Task: estimate the r2SCAN molecular dynamics result for the recoil ejection of SiF3 from the surface of Si0.5Ge0.5(100)-(2×1), with one H on each dimer atom, then modified (H replaced by F: 6.5 per nm²) (kick along the outward normal to the group SiF3 as a whole, which has 1 Si-Ge bond to the surface and whose Si lies 0.98 Å below the highest atom, 1.22 nm² cell at 0 K, one trajectory after a recoil of 3.594 eV).
Answer: magnetic moment summed over the atomic spheres of the SiF$_{3}$ at 20.82 fs 0.00 Bohr magnetons, magnetic moment summed over the atomic spheres of the SiF$_{3}$ at 40.43 fs 0.00 Bohr magnetons, magnetic moment summed over the atomic spheres of the SiF$_{3}$ at 69.85 fs 0.00 Bohr magnetons, magnetic moment summed over the atomic spheres of the SiF$_{3}$ at 112.35 fs 0.34 Bohr magnetons and magnetic moment summed over the atomic spheres of the SiF$_{3}$ at 184.27 fs 0.44 Bohr magnetons